DFT results

Crystal  Symmetry  Case  Method  Thermoelectric power at 300 K and a carrier density of 1e+18 cm⁻³ [μV/K]  Thermoelectric power at 300 K and a carrier density of 1e+19 cm⁻³ [μV/K]  Thermoelectric power at 300 K and a carrier density of 1e+20 cm⁻³ [μV/K]  Thermoelectric power at 300 K and a carrier density of 1e+21 cm⁻³ [μV/K]
ordered SrHf₀.₇₅Ti₀.₂₅O₃  P1̄  holes  HSE06 + SOC  729  531  336  162
NaScS₂  R3̄m  electrons  r2SCAN + SOC  -580  -383  -195  -61